With GGA-PBE, we obtain for the (110) surface of ZrMnAuIn (P4mm) (7.4 Å film) a magnetization M of 0.79 μB/atom. Calculations on a two-dimensional structure of NiPS₃ (nickel thiophosphate) (C2/m) (1-layer-thick film) with PBE+D3(BJ) (remark: not the ground state) yield a magnetization M of 0.39 μB/atom. With GGA-PBEsol, we obtain for ordered Co₂As₀.₂₅P₀.₇₅ (Pm) a magnetization M of 0.06 μB/atom. With GGA-PBE, we obtain for a (001)-oriented film of LaTe (lanthanum monotelluride) (thickness of about 10 Å, with substitution of the outermost La by Ce) a magnetization M of 0.42 μB/atom. Calculations on a (10-10)-oriented film of PdCrSb₂ (thickness of about 7 Å, with substitution of the outermost Sb by As) with GGA-PBEsol yield a magnetization M of 0.70 μB/atom. Calculations on L12 PrPt3 (Pm-3m) with GGA-PBEsol yield a magnetization M of 0.37 μB/atom. Calculations on VNbO₄ (Cmmm) with BLYP yield a magnetization M of 0.30 μB/atom. With GGA-PBEsol, we obtain for the FeCoNi (010) surface (Imm2) (thickness t = 7.0 Å) a magnetization M of 1.74 μB/atom.